Q: What does hybrid DFT (HSE06) give for tetragonal Li3Ni2As2Cl (I4/mmm)?
A: The theoretical bandgap energy is 0.00 eV.

Q: What does DFT (r2SCAN) give for monoclinic Sr3Nb2As4 (P21/m) (remark: the magnetic order is undecided)?
A: The magnetization M is 0.04 μB per atom.

Task: estimate the DFT (r2SCAN) result for BeGeN2 (I-42d).
Answer: calculated density 4.95 g/cm^3, formation energy with respect to competing phases -158 meV/atom and cohesive energy (E_coh) 5.07 eV/atom

Task: estimate the DFT (r2SCAN) result for TiMoAl2 (Pmmm).
Answer: atomic volume 15.3 A^3/atom

Task: estimate the DFT (r2SCAN) result for orthorhombic Nb5Co3 (Cmmm).
Answer: atomic volume 15.4 A^3/atom

Q: What does r2SCAN+U with independent particles and HSE06's gap, where absorption reaches 1 per μm give for orthorhombic MoAsO4 (Pna21) (gap: HSE06, wavelength: 589, thickness: 500) (remark: by direct transitions alone, 0.21 eV above the indirect gap)?
A: The photon energy at α = 1 × 10⁴ cm⁻¹ is 1.71 eV.

Task: estimate the r2SCAN+rVV10 result for monoclinic Cs2HgS2 (C2/m).
Answer: theoretical bandgap energy 2.44 eV

Task: estimate the DFT (r2SCAN) result for orthorhombic La2TcC2 (Pnma).
Answer: calculated density 6.88 g/cm^3, formation energy with respect to competing phases -13 meV/atom, cohesive energy (E_coh) 6.21 eV/atom and total density of states (TDOS) at EF 0.38 per eV per atom

Q: What does DFT (r2SCAN) give for rhombohedral Al4Si3 (R-3m)?
A: The atomic volume is 21.1 A^3/atom.

Q: What does r2SCAN+rVV10 give for K3InAs2 (Ibam)?
A: The shear modulus G is 10 GPa and the Young's modulus E is 25 GPa.

Task: estimate the r2SCAN+rVV10 result for CON2S2 (C2/c).
Answer: calculated density 2.14 g/cm^3, formation energy with respect to competing phases 367 meV/atom and cohesive energy (E_coh) 4.36 eV/atom

Q: What does hybrid DFT (HSE06) give for monoclinic BiNbReO6 (P21)?
A: The largest atom-resolved magnetic moment is 1.37 μB, the saturation magnetisation μ_0M_s is 0.00 T and the magnetic energy difference ΔE = E_other − EFM (lowest-energy other order) is -46 meV per magnetic atom.

Q: What does DFT (r2SCAN) give for Fe2Al5Ge3 (Cm)?
A: The atomic volume is 16.5 A^3/atom.

Task: estimate the r2SCAN+rVV10 result for CrZn3P4 (R-3m).
Answer: calculated density 4.32 g/cm^3, formation energy with respect to competing phases 170 meV/atom, cohesive energy (E_coh) 3.06 eV/atom and total density of states (TDOS) at EF 0.16 per eV per atom

Q: What does DFT (r2SCAN) give for monoclinic Hf5C4O (C2/m)?
A: The magnetization M is 0.00 μB per atom.

Q: What does DFT (r2SCAN) give for trigonal Ba2O (P3m1)?
A: The atomic volume is 34.1 A^3/atom.